Calculated properties

Calculations on the lithium silver gold oxide Li2AgAuO2 (Fmmm) with HSEsol yield a formation energy of -1.0 eV per atom. With r²SCAN, we obtain for Al2CO (Pna21) a formation energy of -1.4 eV per atom.